Calculated properties

r²SCAN gives HfTbNa3O5 (space group C2/m, no. 12) a formation energy from the elements of -2.90 eV atom⁻¹.
GGA-PBEsol predicts that Al2Mn3CrB4 (space group Pmm2, no. 25) has a calculated density of 5.84 g cm⁻³, a decomposition energy ΔEd (compound minus competing phases) of 6 meV per atom and a DOS at EF of 0.48 per eV per atom.
r2SCAN+rVV10 predicts that PdC (space group P2_1/m, no. 11) has an atomic volume of 11.9 Å3/atom.
r²SCAN predicts that IrNi6 (space group C2, no. 5) has a largest local moment of 0.88 μ_B, a saturation magnetization of 0.80 T, a Fermi-level spin polarization magnitude of 61 % and an energy advantage of parallel spin alignment over the best alternative arrangement of 21 meV per magnetic atom.